We ran r2SCAN meta-GGA on ScB3F12 (P6_3/m, No. 176) and found that its bulk over shear modulus is 1.65, its longitudinal sound speed is 4.49 km/s, its transverse sound speed is 2.60 km/s, its mean sound speed is 2.88 km/s, its Debye temperature is 385 K and its minimum lattice thermal conductivity is 1.1 W/(m K). We ran r²SCAN+rVV10 on Ba2YSe3 (C2/m) and found that its mean Bader charge (Ba) is 1.30 e, its mean Bader charge (Y) is 1.88 e and its mean Bader charge (Se) is -1.49 e.